1. TlW₂SbO₈ (P-1): r²SCAN calculated energy band gap 3.39 eV